Computed values

bare rutile SnO2(110), top Sn atom (originally bonded to 5 O) carrying 2 SCH3 (the surface has 2 H on its O atoms), 1.29 nm² cell by r2SCAN+rVV10 (remark: a state may be metastable; sensitive to the slab's thickness) => Bader charge on Sn 2.22 e, total ligand charge from Bader analysis -0.62 e, Δz of the Sn atom (positive outward) 0.86 angstrom, bond length from the Sn atom to its nearest bonded surface atom 2.11 angstrom, remaining surface coordination of the Sn atom, ligands excluded 4